Calculated properties

Q: What does LDA give for In substituting for Ge (site 1 of 2) in YGe2NbO8 in I-4 (1 in 4) (remark: doubtful: it includes the strain energy of another functional's geometry)?
A: The ΔE_sub is 1.95 eV.

Q: What does PET-MAD-S 1.6 (machine-learned potential) give for a 2D sheet of SSeTa in P21/m (1 layer) (remark: doubtful: it includes the strain energy of another functional's geometry)?
A: The formation energy from the elements is -1.04 eV atom⁻¹.